Calculated properties

Compound; Space group; Method; Result
triclinic C9H11ClN4; P-1; r2SCAN+rVV10; "3p orbital population per Cl atom (occupied states) 5.0; chlorine 3p band centre (filled states only, valence band top at zero) -3.47 eV"
monoclinic In4Ti3Br12; Cm; HSE; calculated bandgap energy 1.7 eV
monoclinic Tl2VBr4Cl2; C2/m; r2SCAN+U+rVV10; atomic volume 28 Å^3/atom
Sr2Cu3AuAl4; P-4m2; r²SCAN; calculated SOC-corrected band gap 0.00 eV
monoclinic Tl2PbNi2O6; C2/m; r2SCAN+U; atomic volume 14 Å^3/atom
Ba2Pt4Zn5; Fmmm; r²SCAN; atomic volume 21 Å^3/atom
cubic Sc4IrAl12; Im-3m; r²SCAN; "principal component of the electric field gradient at the scandium site 2.23 ×10²¹ V/m²; quadrupole asymmetry parameter for scandium 0.00; absolute value of eQV_zz/h at the scandium nucleus 11.9 MHz; highest Sc NQR frequency 2.54 MHz; principal component of the electric field gradient at the iridium site 0.00 ×10²¹ V/m²"
orthorhombic ordered Ba0.75Sr0.25CoO3; Pmm2; r2SCAN+U shifted to the HSE06 gap; "refractive index for 589 nm light polarised parallel to the a-axis 2.74; refractive index nb at 589 nm 2.36; refractive index along the c axis at 589 nm 2.37"
triclinic Ag3CrBr2F6; P-1; r2SCAN+U; max. atomic-sphere spin moment ms 1.76 μ_B
Sc6Ni2Sn; Immm; r²SCAN; ρλ along the worst axis 77.7 ×10⁻¹⁶ Ω m²
BaNiUSe3; Cmcm; r2SCAN+rVV10; "electron effective mass along [001] 2.3 m_0; electron effective mass along [100] 4.1 m_0; electron effective mass me* along the b direction 11 m_0"
cubic Li2AgSb; F-43m; r²SCAN; "band-gap shift per unit pressure 75.8 meV/GPa; calculated dE_g/d ln V -3.82 eV; calculated logarithmic volume derivative of the minimum direct bandgap -3.82 eV; bulk modulus 50.4 GPa"
monoclinic CsCuIrBr6; C2; r2SCAN+rVV10; "abs(m_spin) on Cu (SOC) 0.47 μ_B; total ms (with SOC) 0.96 μB per formula unit"
Rb2Y2TeSe3; P3m1; r2SCAN+rVV10; "4p orbital population per Rb atom (occupied states) 6.0; rubidium 4p band centre (filled states only, valence band top at zero) -11.26 eV; 4d orbital population per Y atom (occupied states) 1.7; 5s orbital population per Te atom (occupied states) 1.7; tellurium 5s band centre (filled states only, valence band top at zero) -9.99 eV; 5p orbital population per Te atom (occupied states) 4.8"
orthorhombic MgPtAl2; Cmcm; r²SCAN; "avg. Bader vol. (Mg) 6.3 Å3; avg. Bader vol. (Pt) 39.0 Å3; avg. Bader vol. (Al) 11.7 Å3"
hexagonal CaIn2Sb2; P6_3/mmc; r2SCAN+rVV10; "interband transition threshold 1.06 eV; solar-weighted absorptance of an optically thick sample 57 %; fraction of daylight transmitted by a 10-nm-thick film 24 %; width of the energy range where the principal components of Re ε differ in sign 0.00 eV; absorptive part ε2 of the interband dielectric function averaged from 800 to 2500 nm 1.0"
orthorhombic C15H11NS; Cmc2_1; r2SCAN+rVV10; "shear elastic modulus 5.6 GPa; tensile modulus 14.5 GPa; negative ratio of transverse to axial strain 0.30; density ρ 1.43 g/cm3; bulk modulus 11.6 GPa; A^U 1.3"
Rb2MgSnCl6; Fm-3m; r2SCAN+rVV10; E_f -2.0 eV per atom
tetragonal Rh2Pt6Sn; P4_2/mnm; r²SCAN; "unscreened Drude ħω_p 5.07 eV; lowest principal unscreened plasma frequency 4.88 eV; negative of the ratio of the real to the imaginary part of the permittivity at 633 nm 0.60; solar-weighted absorptance of an optically thick sample 27 %; fraction of daylight transmitted by a 10-nm-thick film 19 %; width of the energy range where the principal components of Re ε differ in sign 0.00 eV"
monoclinic SrCu3Sn2; C2/m; r²SCAN; "real part of the relative permittivity at 633 nm -0.15; imaginary dielectric function ε2(633 nm) 14"
orthorhombic Ag3Ga5; Imm2; r²SCAN; "unscreened Drude ħω_p 6.92 eV; lowest principal unscreened plasma frequency 5.86 eV; lowest bulk plasmon energy 12.50 eV; negative of the ratio of the real to the imaginary part of the permittivity at 633 nm 1.3; solar-weighted absorptance of an optically thick sample 17 %; fraction of daylight transmitted by a 10-nm-thick film 16 %"
cubic TaMoCo4; F-43m; r²SCAN; E_f 0.0 eV per atom
monoclinic Tl2Pb3NpSe6; C2/m; r2SCAN+rVV10; max. atomic-sphere spin moment ms 3.12 μ_B
orthorhombic Sc4HfSb5; Immm; r2SCAN+rVV10; "interband contribution to ε2 at 3 eV 15; interband contribution to ε2 at 5 eV 7.6"